The Al–Zr complex (AlHf–ZrHf) in monoclinic HfO₂ [P2₁/c] (charge 0, spin 1/2, about C1 symmetry, nucleus: O with 3 Hf at 2.04 to 2.17 Å, 2.74 Å from the atom with the most spin) was studied in HSE06 (remark: a lower, rearranged state exists), where its Np↑ − Np↓ in the atom's PAW sphere equals 0.036 electrons.